DFT results

Compound  Symmetry  Theory  Result
orthorhombic V4Ni2P3  Amm2  r2SCAN  bare plasma frequency ωpl 1.29 eV; √⟨v_F²⟩ 1.38 ×10⁵ m/s; interconnect figure of merit ρλ 44.6 ×10⁻¹⁶ Ω m²; lowest free-carrier plasma energy 1.10 eV; maximum plasma frequency 1.44 eV; electrical resistivity times electron mean free path (ρ·λ) for transport along the best axis 35.7 ×10⁻¹⁶ Ω m²
AgInBi2  P4/mmm  r2SCAN+rVV10  bare plasma frequency ωpl 6.93 eV; √⟨v_F²⟩ 11.4 ×10⁵ m/s; interconnect figure of merit ρλ 12.3 ×10⁻¹⁶ Ω m²; lowest free-carrier plasma energy 6.03 eV; maximum plasma frequency 7.33 eV; electrical resistivity times electron mean free path (ρ·λ) for transport along the best axis 11.0 ×10⁻¹⁶ Ω m²
MgCo3Si7  R-3c  r2SCAN  bare plasma frequency ωpl 2.95 eV; √⟨v_F²⟩ 3.97 ×10⁵ m/s; interconnect figure of merit ρλ 23.3 ×10⁻¹⁶ Ω m²; lowest free-carrier plasma energy 2.56 eV; maximum plasma frequency 3.12 eV; electrical resistivity times electron mean free path (ρ·λ) for transport along the best axis 20.6 ×10⁻¹⁶ Ω m²
monoclinic CoNiPd3  P2_1/m  r2SCAN  bare plasma frequency ωpl 5.43 eV; √⟨v_F²⟩ 4.06 ×10⁵ m/s; interconnect figure of merit ρλ 9.03 ×10⁻¹⁶ Ω m²; lowest free-carrier plasma energy 5.20 eV; maximum plasma frequency 5.59 eV; electrical resistivity times electron mean free path (ρ·λ) for transport along the best axis 8.07 ×10⁻¹⁶ Ω m²
tetragonal Sc4MgHf  P4/mmm  r2SCAN  bare plasma frequency ωpl 2.18 eV; √⟨v_F²⟩ 2.62 ×10⁵ m/s; interconnect figure of merit ρλ 29.2 ×10⁻¹⁶ Ω m²; lowest free-carrier plasma energy 0.82 eV; maximum plasma frequency 2.60 eV; electrical resistivity times electron mean free path (ρ·λ) for transport along the best axis 20.8 ×10⁻¹⁶ Ω m²
tetragonal ordered TiFeCoIn0.5Ga0.5  P-4m2  r2SCAN  bare plasma frequency ωpl 2.14 eV; √⟨v_F²⟩ 2.43 ×10⁵ m/s; interconnect figure of merit ρλ 29.8 ×10⁻¹⁶ Ω m²; lowest free-carrier plasma energy 1.58 eV; maximum plasma frequency 2.37 eV; electrical resistivity times electron mean free path (ρ·λ) for transport along the best axis 25.2 ×10⁻¹⁶ Ω m²
Y3AsSe2  Immm  r2SCAN  bare plasma frequency ωpl 4.97 eV; √⟨v_F²⟩ 7.68 ×10⁵ m/s; interconnect figure of merit ρλ 15.9 ×10⁻¹⁶ Ω m²; lowest free-carrier plasma energy 4.35 eV; maximum plasma frequency 5.57 eV; electrical resistivity times electron mean free path (ρ·λ) for transport along the best axis 13.4 ×10⁻¹⁶ Ω m²
tetragonal CrAm2O4  I4/mmm  r2SCAN+U  bare plasma frequency ωpl 0.29 eV; √⟨v_F²⟩ 0.74 ×10⁵ m/s; interconnect figure of merit ρλ 451 ×10⁻¹⁶ Ω m²; lowest free-carrier plasma energy 0.27 eV; maximum plasma frequency 0.31 eV; electrical resistivity times electron mean free path (ρ·λ) for transport along the best axis 406 ×10⁻¹⁶ Ω m²
monoclinic Ca2Cu2Zn3  C2/m  r2SCAN  bare plasma frequency ωpl 5.49 eV; √⟨v_F²⟩ 6.95 ×10⁵ m/s; interconnect figure of merit ρλ 12.4 ×10⁻¹⁶ Ω m²; lowest free-carrier plasma energy 4.05 eV; maximum plasma frequency 6.28 eV; electrical resistivity times electron mean free path (ρ·λ) for transport along the best axis 9.83 ×10⁻¹⁶ Ω m²
orthorhombic Sc6Pd5Sn  Cmmm  r2SCAN  bare plasma frequency ωpl 4.15 eV; √⟨v_F²⟩ 4.42 ×10⁵ m/s; interconnect figure of merit ρλ 13.6 ×10⁻¹⁶ Ω m²; lowest free-carrier plasma energy 3.90 eV; maximum plasma frequency 4.52 eV; electrical resistivity times electron mean free path (ρ·λ) for transport along the best axis 12.2 ×10⁻¹⁶ Ω m²
MgHfZr2N  P4/mmm  r2SCAN  bare plasma frequency ωpl 3.74 eV; √⟨v_F²⟩ 4.21 ×10⁵ m/s; interconnect figure of merit ρλ 15.5 ×10⁻¹⁶ Ω m²; lowest free-carrier plasma energy 3.52 eV; maximum plasma frequency 3.84 eV; electrical resistivity times electron mean free path (ρ·λ) for transport along the best axis 15.2 ×10⁻¹⁶ Ω m²
orthorhombic LaAu5Al2  Immm  r2SCAN  bare plasma frequency ωpl 4.83 eV; √⟨v_F²⟩ 6.96 ×10⁵ m/s; interconnect figure of merit ρλ 15.3 ×10⁻¹⁶ Ω m²; lowest free-carrier plasma energy 4.37 eV; maximum plasma frequency 5.45 eV; electrical resistivity times electron mean free path (ρ·λ) for transport along the best axis 12.1 ×10⁻¹⁶ Ω m²
tetragonal Hf2Ni9Sn  P4/mmm  r2SCAN  bare plasma frequency ωpl 1.97 eV; √⟨v_F²⟩ 3.47 ×10⁵ m/s; interconnect figure of merit ρλ 47.0 ×10⁻¹⁶ Ω m²; lowest free-carrier plasma energy 1.02 eV; maximum plasma frequency 2.30 eV; electrical resistivity times electron mean free path (ρ·λ) for transport along the best axis 34.6 ×10⁻¹⁶ Ω m²
orthorhombic Mg3Ga2Al2  Immm  r2SCAN  bare plasma frequency ωpl 7.87 eV; √⟨v_F²⟩ 11.9 ×10⁵ m/s; interconnect figure of merit ρλ 10.0 ×10⁻¹⁶ Ω m²; lowest free-carrier plasma energy 7.75 eV; maximum plasma frequency 8.02 eV; electrical resistivity times electron mean free path (ρ·λ) for transport along the best axis 9.73 ×10⁻¹⁶ Ω m²
tetragonal Y10Sn4C3  I4/mmm  r2SCAN  bare plasma frequency ωpl 1.95 eV; √⟨v_F²⟩ 3.06 ×10⁵ m/s; interconnect figure of merit ρλ 41.4 ×10⁻¹⁶ Ω m²; lowest free-carrier plasma energy 1.11 eV; maximum plasma frequency 2.25 eV; electrical resistivity times electron mean free path (ρ·λ) for transport along the best axis 31.0 ×10⁻¹⁶ Ω m²
tetragonal MgRh2Ga2  P4/mbm  r2SCAN  bare plasma frequency ωpl 5.12 eV; √⟨v_F²⟩ 7.28 ×10⁵ m/s; interconnect figure of merit ρλ 14.2 ×10⁻¹⁶ Ω m²; lowest free-carrier plasma energy 4.60 eV; maximum plasma frequency 5.36 eV; electrical resistivity times electron mean free path (ρ·λ) for transport along the best axis 13.6 ×10⁻¹⁶ Ω m²
orthorhombic BaTiTe3  C222_1  r2SCAN+rVV10  bare plasma frequency ωpl 1.51 eV; √⟨v_F²⟩ 4.18 ×10⁵ m/s; interconnect figure of merit ρλ 94.3 ×10⁻¹⁶ Ω m²; lowest free-carrier plasma energy 1.02 eV; maximum plasma frequency 2.18 eV; electrical resistivity times electron mean free path (ρ·λ) for transport along the best axis 45.9 ×10⁻¹⁶ Ω m²
hexagonal TaRhGa  P6_3/mmc  r2SCAN  bare plasma frequency ωpl 5.61 eV; √⟨v_F²⟩ 5.87 ×10⁵ m/s; interconnect figure of merit ρλ 10.2 ×10⁻¹⁶ Ω m²; lowest free-carrier plasma energy 4.29 eV; maximum plasma frequency 7.58 eV; electrical resistivity times electron mean free path (ρ·λ) for transport along the best axis 6.28 ×10⁻¹⁶ Ω m²
orthorhombic Cu2NiGeO4  Fmm2  r2SCAN+U  bare plasma frequency ωpl 0.88 eV; √⟨v_F²⟩ 1.65 ×10⁵ m/s; interconnect figure of merit ρλ 158 ×10⁻¹⁶ Ω m²; lowest free-carrier plasma energy 0.80 eV; maximum plasma frequency 0.97 eV; electrical resistivity times electron mean free path (ρ·λ) for transport along the best axis 114 ×10⁻¹⁶ Ω m²
trigonal EuSiTeO6  P312  r2SCAN  bare plasma frequency ωpl 0.74 eV; √⟨v_F²⟩ 0.81 ×10⁵ m/s; interconnect figure of merit ρλ 134 ×10⁻¹⁶ Ω m²; lowest free-carrier plasma energy 0.53 eV; maximum plasma frequency 0.82 eV; electrical resistivity times electron mean free path (ρ·λ) for transport along the best axis 116 ×10⁻¹⁶ Ω m²
HfFe4Rh  F-43m  r2SCAN  bare plasma frequency ωpl 3.46 eV; √⟨v_F²⟩ 3.00 ×10⁵ m/s; interconnect figure of merit ρλ 14.4 ×10⁻¹⁶ Ω m²; transport spin polarization 26 %
SrCu3Si  Imma  r2SCAN  bare plasma frequency ωpl 3.81 eV; √⟨v_F²⟩ 5.63 ×10⁵ m/s; interconnect figure of merit ρλ 20.3 ×10⁻¹⁶ Ω m²; lowest free-carrier plasma energy 3.47 eV; maximum plasma frequency 4.35 eV; electrical resistivity times electron mean free path (ρ·λ) for transport along the best axis 16.4 ×10⁻¹⁶ Ω m²
orthorhombic Yb2CdSb2  Cmc2_1  r2SCAN+rVV10  bare plasma frequency ωpl 1.08 eV; √⟨v_F²⟩ 2.46 ×10⁵ m/s; interconnect figure of merit ρλ 125 ×10⁻¹⁶ Ω m²; lowest free-carrier plasma energy 0.76 eV; maximum plasma frequency 1.52 eV; electrical resistivity times electron mean free path (ρ·λ) for transport along the best axis 80.1 ×10⁻¹⁶ Ω m²
monoclinic La4GeAs2S  P2/m  r2SCAN+rVV10  bare plasma frequency ωpl 1.59 eV; √⟨v_F²⟩ 4.83 ×10⁵ m/s; interconnect figure of merit ρλ 97.4 ×10⁻¹⁶ Ω m²; lowest free-carrier plasma energy 1.37 eV; maximum plasma frequency 1.76 eV; electrical resistivity times electron mean free path (ρ·λ) for transport along the best axis 77.4 ×10⁻¹⁶ Ω m²
trigonal Sr3FeGe2O9  P-3m1  r2SCAN+U  bare plasma frequency ωpl 1.50 eV; √⟨v_F²⟩ 2.30 ×10⁵ m/s; interconnect figure of merit ρλ 58.5 ×10⁻¹⁶ Ω m²; lowest free-carrier plasma energy 0.97 eV; maximum plasma frequency 1.71 eV; electrical resistivity times electron mean free path (ρ·λ) for transport along the best axis 48.0 ×10⁻¹⁶ Ω m²
triclinic Ti2Ta4Nb5  P-1  r2SCAN  bare plasma frequency ωpl 4.90 eV; √⟨v_F²⟩ 3.47 ×10⁵ m/s; interconnect figure of merit ρλ 7.84 ×10⁻¹⁶ Ω m²; lowest free-carrier plasma energy 4.63 eV; maximum plasma frequency 5.31 eV; electrical resistivity times electron mean free path (ρ·λ) for transport along the best axis 6.72 ×10⁻¹⁶ Ω m²
orthorhombic AgSnTeSe4  Imma  r2SCAN+rVV10  bare plasma frequency ωpl 2.41 eV; √⟨v_F²⟩ 4.04 ×10⁵ m/s; interconnect figure of merit ρλ 36.0 ×10⁻¹⁶ Ω m²; lowest free-carrier plasma energy 1.76 eV; maximum plasma frequency 3.22 eV; electrical resistivity times electron mean free path (ρ·λ) for transport along the best axis 20.1 ×10⁻¹⁶ Ω m²
Pt2GeSi  P21/m  r2SCAN  bare plasma frequency ωpl 4.56 eV; √⟨v_F²⟩ 7.38 ×10⁵ m/s; interconnect figure of merit ρλ 18.4 ×10⁻¹⁶ Ω m²; lowest free-carrier plasma energy 4.05 eV; maximum plasma frequency 4.82 eV; electrical resistivity times electron mean free path (ρ·λ) for transport along the best axis 16.1 ×10⁻¹⁶ Ω m²
PtIn5  I4/mcm  r2SCAN  bare plasma frequency ωpl 4.32 eV; √⟨v_F²⟩ 9.64 ×10⁵ m/s; interconnect figure of merit ρλ 26.8 ×10⁻¹⁶ Ω m²; lowest free-carrier plasma energy 3.27 eV; maximum plasma frequency 5.89 eV; electrical resistivity times electron mean free path (ρ·λ) for transport along the best axis 15.9 ×10⁻¹⁶ Ω m²
monoclinic RhBiSb  P2_1/c  r2SCAN  bare plasma frequency ωpl 2.34 eV; √⟨v_F²⟩ 4.11 ×10⁵ m/s; interconnect figure of merit ρλ 40.0 ×10⁻¹⁶ Ω m²; lowest free-carrier plasma energy 2.18 eV; maximum plasma frequency 2.45 eV; electrical resistivity times electron mean free path (ρ·λ) for transport along the best axis 37.2 ×10⁻¹⁶ Ω m²
orthorhombic Hf3Co4Ge2Si2  Immm  r2SCAN  bare plasma frequency ωpl 2.15 eV; √⟨v_F²⟩ 2.58 ×10⁵ m/s; interconnect figure of merit ρλ 29.9 ×10⁻¹⁶ Ω m²; lowest free-carrier plasma energy 1.37 eV; maximum plasma frequency 2.79 eV; electrical resistivity times electron mean free path (ρ·λ) for transport along the best axis 19.4 ×10⁻¹⁶ Ω m²
tetragonal Ca4PdPt  P4/mmm  r2SCAN  bare plasma frequency ωpl 2.78 eV; √⟨v_F²⟩ 5.59 ×10⁵ m/s; interconnect figure of merit ρλ 36.4 ×10⁻¹⁶ Ω m²; lowest free-carrier plasma energy 2.66 eV; maximum plasma frequency 2.84 eV; electrical resistivity times electron mean free path (ρ·λ) for transport along the best axis 35.3 ×10⁻¹⁶ Ω m²